Computed values

adsorbed CH3CH2CH3 on Mo(110) / detailed balance with unit sticking on r²SCAN+rVV10//rev-vdW-DF2 (remark: the same calculation in rev-vdW-DF2 missed its lab check on binding energies) / log10(k_des/s⁻¹) at 200 °C 10.5 / log10(k_des/s⁻¹) at 300 °C 11.2 / log10(k_des/s⁻¹) at 400 °C 11.7